DFT results

Formula, Case, Method, Remark, "Mo 3d5/2 binding energy (referenced to the Fermi level, calibrated to one measured line) [eV]", ΔBE(Mo 3d5/2) vs. the substrate peak [eV]
Mo(110)-(2×1) with 0.5 ML of O in threefold hollow sites, "surface Mo atom (bonded to O and 10 Mo, and to Cl of the adsorbate; 1.1 Å below the adsorbate-free surface's top heavy atom; one of 2 alike) beside reacted BCl3 (split into BCl2 (on Mo and O) and Cl (on Mo)), coverage 0.89 per nm²", PBEsol ΔSCF on r2SCAN+rVV10 geometries, "its lab check passed, but had no case like this; other products may be lower", 228.02, 0.12